{"formula": "(0 2 1)-oriented GdFeNi4 surface", "sg": "#65", "xc": "r2SCAN", "work function [eV]": 4.0}
{"formula": "Ag16Mg7CdO32", "sg": "#82", "xc": "r2SCAN", "net magnetic moment [μB/atom]": 0.0}
{"formula": "Sc2AlTe", "sg": "Cmcm", "case": "neutral Al vacancy, Al-rich", "xc": "r2SCAN", "formation energy [eV]": 2.3}
{"formula": "akimotoite (MgSiO3)", "case": "B_i", "xc": "r2SCAN", "remark": "with the framework broken", "binding energy of one added B atom [eV]": -6.62}